DFT results

Calculations on an oxygen vacancy defect adjacent to a gallium substitutional on magnesium in MgO [Fm-3m] (charge 0, spin 1/2, about C4v symmetry, nucleus: Mg with 5 O at 2.06 to 2.11 Å, 4.03 Å from the atom with the most spin) with r²SCAN on HSE06 geometries yield a magnesium-25 quadrupole coupling constant eQV_zz/h of -0.39 MHz and a spin density integrated over the atom's Voronoi cell of 0.195 electrons.
Calculations on Mg on Hf's site next to interstitial Cu in monoclinic HfO2 [P21/c] (charge +2, spin 1/2, about C1 symmetry, nucleus: Mg with 7 O at 2.02 to 2.44 Å and 1 Cu at 2.49 Å, part of the defect, 2.15 Å from the atom with the most spin) with hybrid DFT (HSE06) yield a magnesium-25 quadrupole coupling constant eQV_zz/h of 5.92 MHz, an EFG asymmetry parameter η of 0.59, a spin density integrated over the atom's Voronoi cell of -0.003 electrons, a net s-electron spin within the atom's projector augmented-wave sphere of -0.001 electrons and a spin-up minus spin-down p occupation in the atom's PAW sphere of -0.001 electrons.
With hybrid DFT (HSE06), we obtain for a magnesium substitutional on silicon adjacent to a carbon-on-silicon antisite defect in 4H-CSi (4H polytype, charge -1, spin 1/2, on the quasi-cubic site of Si and the quasi-cubic site of Si, about C1 symmetry, nucleus: Mg with 4 C at 2.07 to 2.26 Å, part of the defect, 2.26 Å from the atom with the most spin) a magnesium-25 quadrupole coupling constant eQV_zz/h of 18.1 MHz, an EFG asymmetry parameter η of 0.15, a spin density integrated over the atom's Voronoi cell of 0.057 electrons, a net s-electron spin within the atom's projector augmented-wave sphere of -0.001 electrons, a spin-up minus spin-down p occupation in the atom's PAW sphere of 0.015 electrons and an integrated d spin density inside the atomic PAW sphere of 0.006 electrons.
Calculations on an yttrium substitutional on aluminum adjacent to a magnesium substitutional on aluminum in alpha-Al2O3 (charge +1, spin 1, about C1 symmetry, nucleus: Mg with 5 O at 1.88 to 2.41 Å, part of the defect, 2.51 Å from the atom with the most spin) with PBEsol on HSE06 geometries yield a magnesium-25 quadrupole coupling constant eQV_zz/h of 14.8 MHz and a spin density integrated over the atom's Voronoi cell of 0.002 electrons.